When GaMo (P2₁3) is calculated with TPSS (remark: doubtful: it includes the strain energy of another functional's geometry), the formation energy is 0.0 eV per atom.